Relaxed structures from a DFT study of these cases:
- tetraisopropoxohafnium adsorbed on bare Pt(111)
- the reaction Hf(OiPr)4 → C12H27HfO4* + H* (by C-H scission; Hf(OiPr)4 = tetraisopropoxohafnium) on bare Pt(111)
- the reaction Hf(OiPr)4 → Hf(OiPr)3* + OiPr* (Hf(OiPr)4 = tetraisopropoxohafnium) on bare Pt(111)

They can include metastable forms and reference structures, such as a clean host or a free molecule. Learned potentials proposed many of the starting structures, and made any amorphous part.

A slab (C12H28HfO4Pt100), relaxed in r2SCAN+rVV10 with the first 50 atoms held:
145
Lattice="13.878 0 0 -6.939 12.0187 0 0 0 30" pbc="T T F"
Pt 0 1.602 6
Pt 2.776 1.602 6
Pt 5.551 1.602 6
Pt 8.327 1.602 6
Pt 11.102 1.602 6
Pt -1.388 4.006 6
Pt 1.388 4.006 6
Pt 4.163 4.006 6
Pt 6.939 4.006 6
Pt 9.715 4.006 6
Pt -2.776 6.41 6
Pt 0 6.41 6
Pt 2.776 6.41 6
Pt 5.551 6.41 6
Pt 8.327 6.41 6
Pt -4.163 8.814 6
Pt -1.388 8.814 6
Pt 1.388 8.814 6
Pt 4.163 8.814 6
Pt 6.939 8.814 6
Pt -5.551 11.217 6
Pt -2.776 11.217 6
Pt 0 11.217 6
Pt 2.776 11.217 6
Pt 5.551 11.217 6
Pt 1.388 0.801 8.266
Pt 4.163 0.801 8.266
Pt 6.939 0.801 8.266
Pt 9.715 0.801 8.266
Pt 12.49 0.801 8.266
Pt 0 3.205 8.266
Pt 2.776 3.205 8.266
Pt 5.551 3.205 8.266
Pt 8.327 3.205 8.266
Pt 11.102 3.205 8.266
Pt -1.388 5.609 8.266
Pt 1.388 5.609 8.266
Pt 4.163 5.609 8.266
Pt 6.939 5.609 8.266
Pt 9.715 5.609 8.266
Pt -2.776 8.012 8.266
Pt 0 8.012 8.266
Pt 2.776 8.012 8.266
Pt 5.551 8.012 8.266
Pt 8.327 8.012 8.266
Pt -4.163 10.416 8.266
Pt -1.388 10.416 8.266
Pt 1.388 10.416 8.266
Pt 4.163 10.416 8.266
Pt 6.939 10.416 8.266
Pt -1.374 2.407 10.494
Pt 1.398 2.407 10.509
Pt 4.17 2.38 10.505
Pt 6.949 2.391 10.513
Pt 9.731 2.387 10.516
Pt -2.764 4.79 10.509
Pt 2.789 4.78 10.503
Pt 5.566 4.787 10.51
Pt 8.337 4.789 10.51
Pt -1.38 7.198 10.518
Pt 1.403 7.201 10.505
Pt 4.192 7.2 10.499
Pt 6.958 7.202 10.501
Pt 9.716 7.195 10.498
Pt -5.551 9.63 10.528
Pt -2.782 9.613 10.49
Pt 0.008 9.606 10.519
Pt 5.551 9.609 10.501
Pt -6.931 12.012 10.538
Pt -4.176 12.013 10.54
Pt -1.381 12.011 10.502
Pt 1.401 12.011 10.513
Pt 4.167 12 10.506
Pt 0.019 4.844 10.589
Pt 2.745 9.581 10.587
Pt 2.886 6.337 12.734
Pt -1.457 8.842 12.725
Pt 0.011 1.618 12.779
Pt 2.812 1.587 12.844
Pt 5.577 1.583 12.804
Pt 8.348 1.58 12.807
Pt 11.13 1.58 12.797
Pt -1.382 3.978 12.805
Pt 1.448 3.951 12.845
Pt 4.217 3.955 12.799
Pt 6.978 3.967 12.811
Pt 9.732 3.98 12.804
Pt 0.073 6.326 12.846
Pt -2.77 6.373 12.78
Pt 5.608 6.362 12.8
Pt 8.345 6.361 12.803
Pt -4.164 8.751 12.782
Pt 1.493 8.784 12.847
Pt 4.242 8.778 12.807
Pt 6.955 8.759 12.785
Pt -2.743 11.224 12.792
Pt 0.026 11.213 12.782
Pt 2.808 11.215 12.812
Pt 5.564 11.183 12.791
Pt -5.519 11.154 12.876
O 0.722 7.589 14.428
H -1.056 8.617 14.799
H 11.614 1.56 14.879
O -5.523 11.202 15.11
Hf 1.099 1.15 15.156
H -4.996 9.232 15.153
H 3.565 4.24 15.264
H 4.937 2.112 15.352
C -0.215 8.126 15.366
H -1.303 6.276 15.511
H 0.863 9.979 15.546
H -3.017 10.627 15.667
C -5.083 10.063 15.871
C 11.896 1.522 15.976
H 4.645 11.414 16.025
O -0.585 1.415 16.054
H -1.943 3.666 16.092
O 2.412 2.002 16.239
C -0.791 6.981 16.172
C 0.485 9.183 16.193
C 3.403 4.185 16.349
H 10.152 0.35 16.437
C 4.802 2.09 16.442
H 6.777 9.534 16.385
H 10.358 2.948 16.459
C -3.721 10.357 16.462
C 11.236 0.287 16.553
C 11.436 2.829 16.589
H 2.423 4.614 16.566
H 0.009 6.454 16.699
H 1.325 8.74 16.733
H 4.832 1.048 16.767
C 3.478 2.739 16.805
H 4.172 4.787 16.837
H 5.634 2.627 16.9
H -1.507 7.358 16.904
H -0.212 9.617 16.912
C 7.725 9.733 16.889
H -3.336 9.476 16.981
H -3.781 11.185 17.174
H 8.008 8.848 17.463
H 11.475 0.187 17.615
H 7.585 10.568 17.582
H 11.676 2.858 17.655
H 3.345 2.701 17.896
